DFT results

1. LiZrPtAl in F-43m: DFT (r2SCAN) distance between the nearest lithium and aluminum atoms 2.74 Å, distance between the nearest lithium and zirconium atoms 2.74 Å, distance between the nearest zirconium and platinum atoms 2.74 Å
2. AuZr4S8 in F-43m: DFT (r2SCAN) B_0 66 GPa
3. Ca3Ni4P4 in Immm: DFT (r2SCAN) Bader partial charge averaged over Ca sites 1.39 e, Bader partial charge averaged over Ni sites -0.14 e, Bader partial charge averaged over P sites -0.91 e
4. Cr2Ni5Ru in Immm: DFT (r2SCAN) lightness in the CIE L*a*b* color space 84, CIELAB a* (+ red, − green) 0.00, b* coordinate in CIELAB colour space 0.00, chroma (C*_ab) 0.00